At the r²SCAN+U+rVV10 level, the (001) surface of monoclinic MnSO3·3H2O (top layer a half-occupied layer of H, then a half-occupied layer of H and O) shows a magnetic moment within the atomic spheres of the uppermost Mn atoms of 4.18 μ_B.

According to r²SCAN, the (001) surface of monoclinic Cu4Gd4Rb2S9 (space group C2/m) (top layer Cu, then S) has a magnetic moment within the atomic spheres of the uppermost Gd atoms of 6.95 μ_B.